Task: estimate the r²SCAN+rVV10 result for a gain peak (mostly the bend of NH bonded to two Si) in the infrared difference spectrum (after less before, reacting groups only, field normal to the surface, 20 cm-1 line width) of the step N-H* + N-HfCl3* → (N)2HfCl2* + HCl (earlier: HfCl4 binds at N-H and loses Cl as HCl) on β-Si₃N₄(0001) covered with NH₂ (6.0 nm⁻²) and NH (6.0 nm⁻²) (A_cell = 1.5 nm²) (remark: such values missed their lab check in r2SCAN+rVV10; the product may have lower forms).
Answer: harmonic vibrational frequency 1193 1/cm

Q: What does DFT (r2SCAN) give for a Zn atom (bonded to 4 O; 2.52 Å from the defect) at interstitial H (charge +1; as a hydroxyl; nearest metals Zn at 2.5 Å, In at 2.6 Å, Zn at 2.6 Å, Zn at 2.6 Å and In at 3.0 Å) in amorphous In-Zn-O with In:Zn = 1:2 (remark: such values missed their lab check; a learned potential made the glass; includes a lasting rearrangement of the glass)?
A: The C_Q (e²qQ/h) of ⁶⁷Zn is 26.4 MHz and the η (EFG) is 0.12.

Task: estimate the HISS result for an O vacancy near the interface of amorphous La2O3 on amorphous SiO2 (0.1 Å into the amorphous SiO2 from interface 2, at a site bonded to 2 La + 1 Si) (remark: one site in one model; shallow levels aren't counted; a nearby site is lower; a lower state of another sort isn't counted; includes a wider rearrangement of the stack).
Answer: stable charge state at the VBM of amorphous La₂O₃ 2 e and charge state of lowest formation energy at the conduction band minimum of amorphous La₂O₃ 0.00 e

Task: estimate the PBE0-D3(BJ) on r²SCAN+rVV10 geometries result for the reaction Zn-O + NH3 → Zn-NH2 + H-O of one molecule with one Zn-O bond in non-crystalline Zn₂SiO₄ (one typical site: 1.94 Å bond, attacked Zn with 4 O neighbors, leaving O with 1 Si and 2 Zn neighbors, angles to the bond 106° and 113°) (remark: a learned potential made the glass; the attacked bond doesn't fully break).
Answer: theoretical transition-state band gap at Γ 4.69 eV and theoretical band gap E_g of the simulation cell (Γ point, product) 4.14 eV